## RbCuC2 (space group P42/mmc), Ba substituting for Rb, 1 in 8
HSE06 hybrid DFT results
theoretical largest spacing between adjacent energy levels near the Fermi level: 2.848 eV
theoretical energy gap between occupied and unoccupied states: 0.000 eV

## InGaAl₄As₆ (indium gallium aluminum arsenide) (space group P3m1), Se-on-As substitution (site 1 of 6), 1 in 24
r²SCAN+D3(BJ)-ATM results
theoretical largest spacing between adjacent energy levels near the Fermi level: 0.802 eV
theoretical energy gap between occupied and unoccupied states: 0.000 eV

## Ba₃Ru₂NiO₉ (barium ruthenium nickel oxide) (space group P3̄m1)
HSE12 results
remark: not the ground state
theoretical largest spacing between adjacent energy levels near the Fermi level: 2.379 eV
theoretical energy gap between occupied and unoccupied states: 2.379 eV
maximum local spin moment: 1.804 μ_B

## CN₂OSn₂ (space group Pccn), Br-on-O substitution, 1 in 8
DD-r²SCANH results
remark: doubtful
theoretical largest spacing between adjacent energy levels near the Fermi level: 1.411 eV

## As₂BaO₈Pt (space group P3̄)
r2SCAN meta-GGA results
theoretical largest spacing between adjacent energy levels near the Fermi level: 2.773 eV
theoretical energy gap between occupied and unoccupied states: 2.773 eV

## MgZn₅O₆ (magnesium zinc oxide) (space group P2), neutral O vacancy defect (next to 4 Zn), 24-atom cell
mBJ results
theoretical largest spacing between adjacent energy levels near the Fermi level: 2.798 eV
theoretical energy gap between occupied and unoccupied states: 2.798 eV

## Al₂O₅Si (space group Pnnm), Fe-on-Al substitution (5-fold site), 1 in 16
HSE06 hybrid DFT results
theoretical largest spacing between adjacent energy levels near the Fermi level: 4.165 eV
theoretical energy gap between occupied and unoccupied states: 4.165 eV
total spin moment m_s of the cell: 5 μ_B
maximum local spin moment: 4.078 μ_B
expt.: undoped Al2O5Si (andalusite, Pnnm): band gap = 9.2 eV (300 K, normal-incidence specular reflectance)

## Mg₃CrN₄ (magnesium chromium nitride) (space group Pmn2₁), Si-on-N substitution (site 1 of 3), 6.25% Si
HSE06 hybrid DFT results
remark: doubtful
theoretical largest spacing between adjacent energy levels near the Fermi level: 1.098 eV

## Cd₆S₂Se₃Te (space group P31m), neutral Cd vacancy defect (next to 2 S, 1 Se and 1 Te), 36-atom cell
r2SCAN meta-GGA results
remark: doubtful: the moment doesn't fit the electron count, so bands are partly filled on this k-mesh
theoretical largest spacing between adjacent energy levels near the Fermi level: 1.095 eV
theoretical energy gap between occupied and unoccupied states: 0.000 eV

## Y2GeO5 (space group C2/c), Se substituting for Ge, 1 in 4
DFT (PBEsol) results
theoretical largest spacing between adjacent energy levels near the Fermi level: 3.396 eV
theoretical energy gap between occupied and unoccupied states: 3.396 eV

## As₃BrO₆Pb₂ (space group P2₁/m), Cl-on-Br substitution, 1 in 4
HSE06 hybrid DFT results
theoretical largest spacing between adjacent energy levels near the Fermi level: 4.477 eV
theoretical energy gap between occupied and unoccupied states: 4.477 eV

## B₅H₃O₁₁Sr₂ (space group C2), neutral B vacancy defect (site 1 of 3), 42-atom cell
HSE06 hybrid DFT results
theoretical largest spacing between adjacent energy levels near the Fermi level: 3.825 eV
theoretical energy gap between occupied and unoccupied states: 1.325 eV
total spin moment m_s of the cell: 3 μ_B
maximum local spin moment: 0.583 μ_B

## stannite Cu2CdSiTe4 (space group I-42m)
DFT (PBEsol) results
theoretical largest spacing between adjacent energy levels near the Fermi level: 0.315 eV
theoretical energy gap between occupied and unoccupied states: 0.315 eV

## In₄GaAlAs₆ (indium gallium aluminum arsenide) (space group Pm), neutral interstitial Al, 24-atom cell
HSE06 hybrid DFT results
theoretical largest spacing between adjacent energy levels near the Fermi level: 0.621 eV
theoretical energy gap between occupied and unoccupied states: 0.000 eV

## LiO₈Sb₃ (space group P2₁/c)
MGGAC results
theoretical largest spacing between adjacent energy levels near the Fermi level: 2.323 eV
theoretical energy gap between occupied and unoccupied states: 2.323 eV

## KAuCl₄ (potassium gold chloride) (space group P2₁/c), Mg-on-Au substitution (site 1 of 2), 1 in 4
HSE06 hybrid DFT results
theoretical largest spacing between adjacent energy levels near the Fermi level: 2.590 eV
theoretical energy gap between occupied and unoccupied states: 2.365 eV
total spin moment m_s of the cell: 1 μ_B
maximum local spin moment: 0.438 μ_B